Calculations on Sr2TiSnO6 (#12) with DFT (PBE) yield a density of 5.617 g/cm³, a mean distance to the nearest neighbour of 2.103 Å, a lattice constant a of 9.815 Å, a lattice constant b of 5.674 Å, a lattice constant c of 5.704 Å and a β of the conventional cell of 125.4 °.